Calculations on SnCdSeTe [P4/mmm] (on the lattice of SnGeSeTe) with r2SCAN yield an average nearest-neighbor distance ⟨dNN⟩ of 2.987 angstrom and a mean distance d_avg of the 6 nearest atoms from the Cd site of 3.005 angstrom.
Calculations on TiNiGe2 [Pmn2_1] (-2.25% (001) biaxial strain, out-of-plane dimension fixed) with r2SCAN yield an average nearest-neighbor distance ⟨dNN⟩ of 2.421 angstrom, a shortest Ni nearest-neighbour distance of 2.372 angstrom and a largest Ni–ligand distance in the first coordination shell of 2.617 angstrom.
With PBEsol, we obtain for titanium dioxide(B) [C2/m] (+2.4% (010) biaxial strain, out-of-plane dimension fixed) an average nearest-neighbor distance ⟨dNN⟩ of 1.869 angstrom, a shortest Ti nearest-neighbour distance of 1.783 angstrom and a largest Ti–ligand distance in the first coordination shell of 2.197 angstrom.
Calculations on bismuth oxyselenide [I4/mmm] (+1.6% (001) biaxial strain, out-of-plane dimension fixed) with PBEsol yield an average nearest-neighbor distance ⟨dNN⟩ of 2.527 angstrom, a shortest Bi nearest-neighbour distance of 2.331 angstrom and a largest Bi–ligand distance in the first coordination shell of 2.331 angstrom.
With PBEsol, we obtain for ordered Sn0.5Si0.5C [P-4m2] (at the lattice parameters of TiSiC2) an average nearest-neighbor distance ⟨dNN⟩ of 1.914 angstrom and a mean distance d_avg of the 4 nearest atoms from the Sn site of 2.077 angstrom.
Calculations on LiScS2 [P3m1] (on the lattice of LiAlS2) with PBEsol yield an average nearest-neighbor distance ⟨dNN⟩ of 2.306 angstrom and a mean distance d_avg of the 4 nearest atoms from the Sc site of 2.388 angstrom.
Calculations on TaMoCSn [Pmm2] (on the lattice of GeMoCSn) with PBEsol yield an average nearest-neighbor distance ⟨dNN⟩ of 2.153 angstrom and a mean distance d_avg of the 4 nearest atoms from the Ta site of 2.658 angstrom.
With PBE, we obtain for RuRhCo2 [Cm] (+2% (010) biaxial strain, out-of-plane dimension fixed) an average nearest-neighbor distance ⟨dNN⟩ of 2.589 angstrom, a shortest Co nearest-neighbour distance of 2.567 angstrom and a largest Co–ligand distance in the first coordination shell of 2.692 angstrom.
With PBEsol, we obtain for a freestanding sheet of SnPbTe2 an average nearest-neighbor distance ⟨dNN⟩ of 2.933 angstrom, a geometric thickness (center to center of the outermost atoms) of 3.209 angstrom, a cell parameter a of 4.509 angstrom and a mean distance d_avg of the 3 nearest atoms from the Pb site of 3.118 angstrom.
With PBEsol, we obtain for lithium zinc thiophosphate [I-4] (-4.5% (001) biaxial strain, out-of-plane dimension fixed) an average nearest-neighbor distance ⟨dNN⟩ of 2.116 angstrom, a shortest P nearest-neighbour distance of 2.042 angstrom and a largest P–ligand distance in the first coordination shell of 2.042 angstrom.
Calculations on SrGa2P2 [P6_3/mmc] (at the lattice parameters of CaGa2P2) with PBE yield an average nearest-neighbor distance ⟨dNN⟩ of 2.535 angstrom and a mean distance d_avg of the 6 nearest atoms from the Sr site of 2.988 angstrom.
With rev-vdW-DF2, we obtain for GeBiSb3Te7 [P3m1] (-3.6% (0001) biaxial strain, out-of-plane dimension fixed) an average nearest-neighbor distance ⟨dNN⟩ of 2.991 angstrom, a shortest Sb nearest-neighbour distance of 2.980 angstrom and a largest Sb–ligand distance in the first coordination shell of 3.138 angstrom.
With r2SCAN, we obtain for ruthenium monosilicide [P2_13] (at the lattice parameters of FeSi) an average nearest-neighbor distance ⟨dNN⟩ of 2.280 angstrom and a mean distance d_avg of the 13 nearest atoms from the Ru site of 2.520 angstrom.
With PBE, we obtain for PtPd2NiSi4 [Pm] (-2.4% (001) biaxial strain, out-of-plane dimension fixed) an average nearest-neighbor distance ⟨dNN⟩ of 2.370 angstrom, a shortest Si nearest-neighbour distance of 2.331 angstrom and a largest Si–ligand distance in the first coordination shell of 2.790 angstrom.
With PBE+D3(BJ), we obtain for W3MoSe4Te3S [Pm] (+2.25% shear strain between [100] and [010]) an average nearest-neighbor distance ⟨dNN⟩ of 2.544 angstrom, a shortest Se nearest-neighbour distance of 2.523 angstrom and a largest Se–ligand distance in the first coordination shell of 2.557 angstrom.
With PBEsol, we obtain for rock salt tin antimonide (+2.4% (001) biaxial strain, out-of-plane dimension fixed) an average nearest-neighbor distance ⟨dNN⟩ of 3.045 angstrom, a shortest Sn nearest-neighbour distance of 3.045 angstrom and a largest Sn–ligand distance in the first coordination shell of 3.118 angstrom.
With PBE, we obtain for PtPd [P4/mmm] (on the lattice of PtAu) an average nearest-neighbor distance ⟨dNN⟩ of 2.841 angstrom and a mean distance d_avg of the 12 nearest atoms from the Pd site of 2.870 angstrom.
With PBEsol, we obtain for NbAg [Cmmm] (on the lattice of MoAg) an average nearest-neighbor distance ⟨dNN⟩ of 2.637 angstrom and a mean distance d_avg of the 12 nearest atoms from the Nb site of 2.830 angstrom.
With PBE+D3(BJ), we obtain for TaTi2SnSe8 [P2/m] (sheared by +1.12% between the [100] and [010] axes) an average nearest-neighbor distance ⟨dNN⟩ of 2.582 angstrom, a shortest Sn nearest-neighbour distance of 2.697 angstrom and a largest Sn–ligand distance in the first coordination shell of 2.726 angstrom.
With PBEsol, we obtain for ordered Ga0.5Al1.5O3 [R3] (+1.5% (11-20) biaxial strain, out-of-plane dimension fixed) an average nearest-neighbor distance ⟨dNN⟩ of 1.887 angstrom, a shortest Al nearest-neighbour distance of 1.876 angstrom and a largest Al–ligand distance in the first coordination shell of 2.017 angstrom.
Calculations on ZnGaAlO4 [Imma] (+4.5% (100) biaxial strain, out-of-plane dimension fixed) with r2SCAN yield an average nearest-neighbor distance ⟨dNN⟩ of 1.985 angstrom, a shortest O nearest-neighbour distance of 1.956 angstrom and a largest O–ligand distance in the first coordination shell of 2.076 angstrom.
Calculations on InCu7O4 [C2/m] (-3% (100) biaxial strain, out-of-plane dimension fixed) with PBEsol yield an average nearest-neighbor distance ⟨dNN⟩ of 1.847 angstrom, a shortest O nearest-neighbour distance of 1.799 angstrom and a largest O–ligand distance in the first coordination shell of 1.819 angstrom.
With PBEsol, we obtain for InAl2As3 [P3m1] (on the lattice of GaAl2As3) an average nearest-neighbor distance ⟨dNN⟩ of 2.424 angstrom and a mean distance d_avg of the 4 nearest atoms from the In site of 2.533 angstrom.
With PBEsol, we obtain for TiNbCAl [R3m] (on the lattice of TiNbCSi) an average nearest-neighbor distance ⟨dNN⟩ of 2.265 angstrom and a mean distance d_avg of the 12 nearest atoms from the Al site of 2.910 angstrom.
With rev-vdW-DF2, we obtain for Ge2Sc2S5 [P-3m1] (at the lattice parameters of Ge2Ga2S5) an average nearest-neighbor distance ⟨dNN⟩ of 2.560 angstrom and a mean distance d_avg of the 3 nearest atoms from the Sc site of 2.452 angstrom.
Calculations on lanthanum aluminate [Imma] (sheared by +1.12% between the [100] and [010] axes) with PBEsol yield an average nearest-neighbor distance ⟨dNN⟩ of 2.011 angstrom, a shortest O nearest-neighbour distance of 1.898 angstrom and a largest O–ligand distance in the first coordination shell of 1.902 angstrom.
Calculations on CoNiB [Ima2] (-1.5% biaxial strain in the (001) plane, other dimensions held) with PBE yield an average nearest-neighbor distance ⟨dNN⟩ of 2.093 angstrom, a shortest Ni nearest-neighbour distance of 2.104 angstrom and a largest Ni–ligand distance in the first coordination shell of 2.658 angstrom.
With PBE, we obtain for Sr2RhO2S2 [Imm2] (+3% biaxial strain in the (001) plane, other dimensions held) an average nearest-neighbor distance ⟨dNN⟩ of 2.312 angstrom, a shortest Sr nearest-neighbour distance of 2.407 angstrom and a largest Sr–ligand distance in the first coordination shell of 3.483 angstrom.
With PBEsol, we obtain for ordered MgIn0.5Al1.5O4 [Cm] (-2.4% (100) biaxial strain, out-of-plane dimension fixed) an average nearest-neighbor distance ⟨dNN⟩ of 1.882 angstrom, a shortest Al nearest-neighbour distance of 1.784 angstrom and a largest Al–ligand distance in the first coordination shell of 2.003 angstrom.
Calculations on TiTa5Ru6 [P2/m] (-3% biaxial strain in the (010) plane, other dimensions held) with r2SCAN yield an average nearest-neighbor distance ⟨dNN⟩ of 2.573 angstrom, a shortest Ru nearest-neighbour distance of 2.505 angstrom and a largest Ru–ligand distance in the first coordination shell of 3.033 angstrom.
With PBE, we obtain for ordered In0.5Al0.5GaO3 [R3] (uniaxially strained by +3% along [1-100], zero transverse strain) an average nearest-neighbor distance ⟨dNN⟩ of 1.968 angstrom, a shortest In nearest-neighbour distance of 2.116 angstrom and a largest In–ligand distance in the first coordination shell of 2.330 angstrom.
Calculations on Co4TiAl3 [Im-3m] (at the lattice parameters of Co4Al3Fe) with PBE yield an average nearest-neighbor distance ⟨dNN⟩ of 2.472 angstrom and a mean distance d_avg of the 8 nearest atoms from the Ti site of 2.472 angstrom.